Calculated properties

Within rev-vdW-DF2, CH3C(O)NCH adsorbed on Ru(10-15) is found to have a shortest C-Ru distance (adsorbate C, surface Ru) of 2.12 Å, a shortest N-Ru distance (adsorbate N, surface Ru) of 2.06 Å, a shortest O-Ru distance (adsorbate O, surface Ru) of 2.03 Å, a longest C–H bond in the adsorbed species of 1.11 Å, a longest C–N bond in the adsorbed species of 1.40 Å and a length of the C–C bond in the adsorbed state of 1.50 Å.
CaPd<sub>2</sub>P<sub>2</sub> (I4/mmm, #139) was studied in RPBE (remark: not checked against measurements), where its S<sub>F</sub>, summed over both spins equals 22.6 Å⁻², its ⟨v<sub>F</sub>⟩ equals 6.51 ×10⁵ m/s and its density of states at the Fermi level equals 0.381 states/(eV atom).
WO(OH)* dissociation to WO<sub>2</sub>* + H* at the (110) surface of tungsten was studied in harmonic transition-state theory on rev-vdW-DF2 (remark: this method missed its lab check on barriers), where its log10 of the forward rate constant in s⁻¹ at 200 °C equals 7.5, its log10 of the forward rate constant in s⁻¹ at 300 °C equals 8.5, its log10 of the forward rate constant in s⁻¹ at 400 °C equals 9.2 and its log₁₀(k_−1/s⁻¹), reverse step, per site with θ = 1 for each reacting adsorbate, T = 300 °C equals 1.5.
Within r²SCAN+rVV10//rev-vdW-DF2, the reaction CH2NC* → CH2* + CN* on Ni/Si-terminated NiSi(111) (remark: not checked against measurements) is found to have a Δ<sub>r</sub>E for separately adsorbed species of -0.13 eV.
the reaction CH3OH* → CH3* + OH* on Al/Rh-terminated RhAl(110) was studied in RPBE//rev-vdW-DF2, where its E<sub>a</sub> from the adsorbed reactant equals 1.61 eV and its transition-state energy relative to the gas-phase reactant equals 1.44 eV.
Within ωB97M-V/SMD//B3LYP-D4 with no outer waters, the uncharged aqueous species [Zr(O<sub>2</sub>)(OH)<sub>2</sub>(H<sub>2</sub>O)<sub>2</sub>] (roughly trigonal prismatic, singlet, ligand bound by 2 O; ligand, in any protonation state: peroxide) is found to have an IAO charge on Zr of 1.74 e, an O<sub>2</sub> ligand charge (IAO) of -1.11 e, a mean net charge per inner-sphere water molecule in the intrinsic atomic orbital basis of 0.18 e, a mean IAO charge of the hydroxo ligands of -0.49 e and an IAO partial charge of the most positively charged hydrogen atom of 0.439 e.
Within rev-vdW-DF2, one Zn atom filling a single Si vacancy in the top atomic layer of the Si-terminated (011) facet of PtSi (axes b < a < c) is found to have a Zn z-coordinate relative to the top atoms of the clean slab (positive towards vacuum) of -0.02 Å, an off-site displacement of Zn of 0.03 Å, a nearest Zn–Pt separation of 2.53 Å, a nearest Zn–Si separation of 2.69 Å, a net Bader charge of Zn of 0.45 e and a maximum host-atom displacement of 0.09 Å.
Within DFT (r2SCAN), the phosphorus-vacancy pair (P<sub>N</sub>–V<sub>N</sub>) in wurtzite GaN (charge -1, atom: N with 4 Ga at 1.89 to 1.99 Å, 3.4 Å from the defect) is found to have a net Bader charge on N in the ground state of -1.62 e and a Δq<sub>Bader</sub>(N) relative to the pristine bulk of -0.01 e.
Within r²SCAN+rVV10, the reaction O-H* + HfCl4 → O-HfCl3* + HCl at a full inhibitor layer of trimethoxy(phenyl)silane (bound by SiPh(OMe)3 + H* → SiC8H11O2* + CH4O; 2.1 per nm²), less one molecule per cell, on amorphous SiO<sub>2</sub> with 4.1 OH/nm² (1.45 nm² cell) (remark: one patch of a glass that a learned potential made; the reference layer relaxed to a lower form; the slab has a lower form) is found to have a q<sub>Bader</sub> of the reacting O atom at the transition state of -1.49 e, a q<sub>Bader</sub> of the reacting H atom at the transition state of 0.46 e, a q<sub>Bader</sub> of the reacting Hf atom at the transition state of 2.56 e and a q<sub>Bader</sub> of the reacting Cl atom at the transition state of -0.49 e.
the gas-phase reaction GeBr4 → GeBr3 + Br was studied in CCSD(T)//PBE0-D3(BJ), where its bond dissociation enthalpy, ΔH_298 equals 302.7 kJ/mol.
CH3CHC(C)O adsorbed on Mo(321) was studied in RPBE//rev-vdW-DF2 (remark: the same calculation in rev-vdW-DF2 missed its lab check), where its formation energy relative to CH<sub>4</sub>(g), H<sub>2</sub>O(g) and H<sub>2</sub>(g) equals 3.92 eV.
Within RPBE//rev-vdW-DF2, the dissociative step AlI → Al + I with all species adsorbed on Al/Co-terminated CoAl(110) (remark: an earlier saddle may be higher) is found to have an E<sub>a</sub> from the adsorbed reactant of 0.79 eV and a transition-state energy relative to the gas-phase reactant of -1.87 eV.
A surface O atom (bonded to H and Al, and to Si of the adsorbate; 0.3 Å below the adsorbate-free surface's top heavy atom) beside intact adsorbed SiH2 on amorphous Al<sub>2</sub>O<sub>3</sub> with 7.2 OH groups/nm² (coverage 0.90 per nm²) was studied in r²SCAN ΔSCF on r²SCAN+rVV10 geometries (remark: its lab check passed, but had no case like this; one small patch, and a learned potential made the glass; the surface is metastable, as it has a lower form; at best metastable, as a reacted form is lower; a bond of the surface opens), where its O 1s XPS peak position on a binding-energy scale zeroed at the adsorbate-free surface's vacuum level and calibrated with one measured line equals 538.45 eV, its O 1s binding energy shift relative to the substrate peak equals 2.41 eV, its initial-state term of ΔE<sub>B</sub>(O 1s) relative to the substrate line equals 1.69 eV and its relaxation contribution to the O 1s chemical shift with respect to the substrate peak equals 0.72 eV.
Within HISS, an N vacancy near the interface of Si3N4 on the polar faces of GaN (5.5 Å into the amorphous Si3N4 from interface 1, the Ga face, (0001), of GaN against Si3N4, at a site bonded to 3 Si) (remark: one site in one model; a metastable level in HSE06; includes a wider rearrangement of the stack; the defect moves or rebonds away from this site; not converged with the cell's size; the same calculation in HSE06 missed its lab check) is found to have a thermodynamic charge-state transition energy (0/-1) from the valence band top of GaN of 2.01 eV.
Within dielectric-dependent range-separated hybrid r²SCAN, an adatom of F on free-standing monolayer SnS (puckered) (remark: one charge is never the lowest in HSE06 (negative U); such values missed their lab check) is found to have a trap level E<sub>t</sub> − E<sub>v</sub> (+1/0) of 1.48 eV, a donor ionization energy (+1/0) of 1.60 eV, a Fermi-level position of the +1/0 charge-state transition, with the vacuum level as zero of -4.19 eV, an acceptor ionization energy (0/−1) of 1.16 eV, a trap depth E<sub>c</sub> − E<sub>t</sub> (0/−1) of 1.92 eV and a Fermi-level position of the 0/-1 charge-state transition, with the vacuum level as zero of -4.51 eV.
Within binary-encounter-Bethe (BEB) theory on Hartree-Fock orbitals with an ωB97M-V threshold, gaseous ZrCl(OH)3 (name: chlorotrihydroxozirconium) (remark: not checked against measurements; Hartree-Fock's electronic state may differ from DFT's) is found to have a maximum total ionisation cross section by electron impact of 12.2 Å² and a position of the maximum in the electron ionisation cross-section of 84 eV.
Within r²SCAN+rVV10, the reaction Si-O + HBr → Si-Br + H-O of one molecule with one Si-O bond in phosphosilicate glass with one P to eight Si (modelled as Si32P4O74) (at one 1.61 Å bond picked as typical, with the attacked Si bonded to 4 O, and the leaving O to 2 Si at an angle of 162° to the bond, before the molecule comes) (remark: the glass is a bond-switching model) is found to have a net atomic charge on the attacked Si (Bader) of 3.28 e and a partial charge (Bader) on the leaving O of -1.64 e.
Within rev-vdW-DF2, ScBr on Al/Sc-terminated Al<sub>3</sub>Sc(111) with 12.1 preadsorbed N atoms/nm² (1.16 nm² cell) (remark: the surface itself rearranges; the layer rearranges into a higher form than its reference, and a lower one may exist; the layer has a lower arrangement that the search missed; may include a further rebuilding of the surface) is found to have a nearest-neighbour distance from adsorbate Sc to surface Sc of 2.74 Å, a shortest Sc-Al distance (adsorbate Sc, surface Al) of 3.02 Å, a shortest Br-Al distance (adsorbate Br, surface Al) of 2.61 Å and a Sc–Br bond length in the adsorbate of 2.67 Å.
Within DD-PBE0 on HSE06 geometries, an indium–oxygen divacancy (V<sub>In</sub>–V<sub>O</sub>) in InGaZnO<sub>4</sub> (P2/m, #10) (Ga and Zn ordered in rows, charge 0, spin 1/2, on the In site with 6 O at a mean 2.19 Å and the O site with 3 In and 1 Zn at a mean 2.12 Å, about Cs symmetry, nucleus: Ga with 5 O at 1.87 to 2.16 Å, 3.71 Å from the atom with the most spin, mean of 2 alike) is found to have a nuclear quadrupole coupling constant (NQCC) of gallium-69 of 9.31 MHz and a Voronoi atomic spin population ρ of -0.001 electrons.
Within r²SCAN ΔSCF on r²SCAN+rVV10 geometries, a surface Ti atom (bonded to 3 O, and to 2 F and N of the adsorbate; 0.9 Å above the adsorbate-free surface's top heavy atom) beside reacted NF3 (split into F2N (on Ti) and F (on Ti)) on O-terminated TiN(111) (1 ML of O on the sites of the next N layer, with H on one third of the O atoms) (coverage 1.08 per nm²) (remark: its lab check passed, but had no case like this; an idealized termination; other products may be lower) is found to have a Ti 2p3/2 binding energy shift relative to the substrate peak of 1.48 eV, an initial-state term of ΔE<sub>B</sub>(Ti 2p3/2) relative to the substrate line of 1.56 eV and a relaxation contribution to the Ti 2p3/2 chemical shift with respect to the substrate peak of -0.08 eV.
Within hybrid DFT (HSE06), H interstitial near the amorphous Al<sub>2</sub>O<sub>3</sub>/amorphous SiO<sub>2</sub> interface (3.5 Å into the amorphous SiO2 from interface 2, bonded to 1 O at charge +1, bonded to 2 Al at charge -1, Fermi level at the VBM of amorphous Al2O3, against H2 molecules) (remark: one site in one model; its depth differs with its charge; not checked against measurements) is found to have a formation energy, charge state -1 of 4.55 eV.
Within scalar-relativistic LDA, an isolated pair of neutral Te and Bi atoms (lowest electronic state found, classical scattering by the repulsive part of the potential, by centre-of-mass energy) (remark: not checked against measurements) is found to have an elastic momentum-transfer cross section Q<sub>m</sub> at 100 eV of 6.16 Å², an elastic momentum-transfer cross section Q<sub>m</sub> at 300 eV of 4.05 Å², an elastic momentum-transfer cross section Q<sub>m</sub> at 1000 eV of 2.36 Å² and an elastic momentum-transfer cross section Q<sub>m</sub> at 3000 eV of 1.31 Å².
Within ωB97X-D3(BJ), gaseous Re(NH2)⁻ (sextet, anion of: amidorhenium) (remark: a structure keeps a stray imaginary mode) is found to have a zero-point vibrational energy (ZPVE) of 0.599 eV.
Within scalar-relativistic MP2, a pair of neutral P and Cs atoms in vacuum (lowest electronic state found, relative to the separate atoms) (remark: not checked against measurements) is found to have an interaction potential at an internuclear distance of 0.45 Å of 1994.2 eV, an interaction potential at an internuclear distance of 0.5 Å of 1499.1 eV, an interaction potential at an internuclear distance of 0.6 Å of 896.4 eV, an interaction potential at an internuclear distance of 0.7 Å of 544.5 eV, an interaction potential at an internuclear distance of 0.8 Å of 346.9 eV and an interaction potential at an internuclear distance of 0.9 Å of 233.6 eV.
the gas-phase reaction Co(acac)3 → Co(acac)2 + acac (acac: acetylacetonate) was studied in ωB97M-V//PBE0-D3(BJ) (remark: not checked against measurements), where its heat of reaction, ΔH, at 298 K equals 177.7 kJ/mol.
A Ga atom (bonded to 6 O at 1.87 to 2.28 Å; 3.1 Å from the defect's centre; at the interface) at an O vacancy (charge 0; 2.8 Å into the amorphous In3GaZn2O8 from the interface) in a stack of amorphous Al<sub>2</sub>O<sub>3</sub> on an amorphous In<sub>3</sub>GaZn<sub>2</sub>O<sub>8</sub> substrate was studied in r²SCAN ΔSCF on HSE06 geometries (remark: atoms' shifts narrowly missed their lab check; one small model of the interface; includes a wider rearrangement of the stack; not converged with the cell's size), where its Ga 2p core-level shift with respect to the mean binding energy in the interior of a-In<sub>3</sub>GaZn<sub>2</sub>O<sub>8</sub> without the defect equals 0.68 eV.
An In atom (bonded to 5 O at 2.01 to 2.23 Å) in amorphous InGaZnO_x (In/Ga/Zn molar ratio 4/2/3) (defect-free, quenched sample 4) was studied in r²SCAN with semicore states (remark: such values missed their lab check, which had only other elements; a learned potential made the glass), where its ¹¹⁵In NQCC (C_Q) equals -247 MHz.
An F atom (in C5H3F6O2; bonded to C; one of 6 alike) of reacted hexafluoroacetylacetone (enol) (turned into C5H3F6O2 (with H from the slab, on Si)) on Si(100)-(2×1), with one H on each dimer atom (coverage 0.85 per nm²) was studied in PBEsol ΔSCF on r²SCAN+rVV10 geometries (remark: its lab check passed, but had no case like this; other products may be lower), where its F 1s XPS peak position on a binding-energy scale zeroed at the adsorbate-free surface's vacuum level and calibrated with one measured line equals 692.73 eV.
Within r²SCAN-D4//ωB97X-D3(BJ), the gas-phase dissociative ionization e⁻ + N2O → NO⁺ + N + 2 e⁻ (parent molecule: nitrous oxide) is found to have a reaction threshold energy from thermochemistry at 0 K of 14.72 eV.
An arsenic dopant on a nitrogen site (As<sub>N</sub>) in beta-Si<sub>3</sub>N<sub>4</sub> (6h N site, charge +2, As relaxed off the site, like an interstitial beside a vacancy, no free-carrier scattering, averaged over directions) was studied in r²SCAN + T-matrix and Boltzmann transport (remark: this method missed its lab check on dopants that give free carriers; the defect's scattering is probably a little low; this method makes the pure crystal's conductivity far too high), where its phononic thermal conductivity at 300 K with 1 × 10¹⁷ defects per cubic centimeter equals 203 W/m·K, its phonon heat conductivity for 1 × 10¹⁸ defects per cubic centimetre at 300 K equals 190 W/m·K, its phonon thermal conductivity at 300 K and a defect density of 1 × 10¹⁹ cm⁻³ equals 134 W/m·K and its lattice thermal conductivity at 300 K for a defect concentration of 1 × 10²⁰ cm⁻³ equals 55.2 W/m·K.
Within HSE06 ΔSCF on r²SCAN geometries, an In atom (with a share of the trapped electrons; neighbours O at 2.13, 2.16, 2.23 and 2.34 Å; nearest metal Ga at 2.55 Å; 1.88 Å from the defect) at an O vacancy (charge 0; the missing O was bonded to 1 In, 1 Ga and 2 Zn; nearest metals Ga at 1.7 Å, In at 1.9 Å, Zn at 2.4 Å, Zn at 2.9 Å and Zn at 2.9 Å) in amorphous InGaZnO_x (In/Ga/Zn molar ratio 3/1/2) (remark: not checked against measurements; a learned potential made the glass; includes a lasting rearrangement of the glass) is found to have an E<sub>B</sub>(In 3d) − ⟨E<sub>B</sub>(In 3d, defect-free film)⟩ of -0.01 eV.
one K atom on free-standing monolayer 1T-TiS2 with one S vacancy in the upper face was studied in RPBE on r²SCAN+rVV10 geometries (remark: the same calculation in r2SCAN+rVV10 missed its lab check), where its −ΔE<sub>ads</sub> at the most stable site, relative to the free atom equals 2.79 eV, its energy at the penetration transition state, referenced to the free atom equals 1.82 eV, its energy at the most stable site relative to an adatom on the pristine sheet equals 0.10 eV and its relative energy of the pass-through transition state (zero: adatom on pristine sheet) equals 4.70 eV.